Simulation summary

BaFeAsO (P4/nmm) | r²SCAN | current spin polarization: -7 %